{"formula": "CF2 adsorbed on Ge(100)-(2×1), with one H on each dimer atom", "case": "coverage 0.78 per nm², reacted: CHF2 (with H from the surface, on Ge)", "xc": "HSE06-D3//r²SCAN+rVV10", "remark": "not checked against measurements; other products may be lower", "ΔE_ads, reactive, from the gas phase (exothermic < 0) [eV]": -2.71}
{"formula": "surface-bound CN on the Ni-terminated (100) plane of delta-phase Ni2Si (unit-cell axes b < a < c)", "case": "1.05 nm² cell", "xc": "r²SCAN+rVV10//rev-vdW-DF2", "remark": "not checked against measurements; the surface itself rearranges; at best metastable in rev-vdW-DF2; may be far too high, as forms that rebuild the surface were set aside", "adsorbate formation energy, averaged over all adsorbates at 11.5/nm², with respect to CH4(g), NH3(g) and H2(g) [eV]": 3.45}
{"formula": "amorphous SiO2 of ordinary density, built by bond switching", "case": "one triplet O2 molecule, at one cell's lowest site, centred 3.02 Å from the nearest atom of the undisturbed glass, closest contact O to O 3.02 Å", "xc": "r²SCAN on r²SCAN+rVV10 geometries", "remark": "not checked against measurements; the glass is a bond-switching model; the search can miss sites where the gas takes an electron or reacts", "insertion energy (from the gas phase, negative when bound) [eV]": -0.09}
{"formula": "gaseous B(NMe2)2⁺", "case": "cation of: bis(dimethylamido)boron", "xc": "ωB97M-V//ωB97X-D3(BJ)", "ground-state multiplicity": 1}
{"formula": "the aqueous cleavage of the Si-O bond of SiF3-OSi(OH)3 (a cluster model of SiO2) by H3PO4 with H3O⁺", "case": "3 further explicit waters, etchant at 1 mol/L, its parts already together, associative path", "xc": "ωB97M-V/C-PCM//B3LYP-D4", "remark": "this method missed its lab check; the change with temperature is unreliable", "log10 of the Eyring rate constant per bond (s⁻¹) at 80 °C and 1 M preassociated etchant": 1.3, "log10 of the Eyring rate constant per bond (s⁻¹) at 160 °C and 1 M preassociated etchant": 1.3}
{"formula": "gaseous CuH(vtms)", "case": "name: hydrido(vinyltrimethylsilane)copper", "xc": "binary-encounter-Bethe (BEB) theory on Hartree-Fock orbitals with an ωB97M-V threshold", "remark": "not checked against measurements; its ionization threshold is unsure; Hartree-Fock's electronic state may differ from DFT's", "Maxwellian electron-impact ionization rate coefficient at T_e = 2 eV [m³/s]": 4.9e-16, "Maxwellian electron-impact ionization rate coefficient at T_e = 3 eV [m³/s]": 3.4e-15, "Maxwellian electron-impact ionization rate coefficient at T_e = 5 eV [m³/s]": 2.2e-14, "Maxwellian electron-impact ionization rate coefficient at T_e = 10 eV [m³/s]": 1.2e-13}
{"formula": "the gas-phase dissociative ionization e⁻ + WF3(OH) → WF3⁺ + OH + 2 e⁻", "xc": "CCSD(T)//ωB97X-D3(BJ)", "remark": "not checked against measurements; a ground state's spin is unsure", "thermochemical threshold at 0 K [eV]": 13.11}
{"formula": "clean Mo(110) surface", "case": "full inhibitor layer of ethanethiol (bound by EtSH → C2H5S* + ½ H2), 1.54 nm² cell, 5.9 molecules per nm²", "xc": "RPBE//r²SCAN+rVV10", "remark": "r2SCAN+rVV10 missed its lab check on layers' densities and losses", "average reaction energy per molecule [eV]": -1.38, "reaction energy of putting back the most weakly held molecule [eV]": -0.59}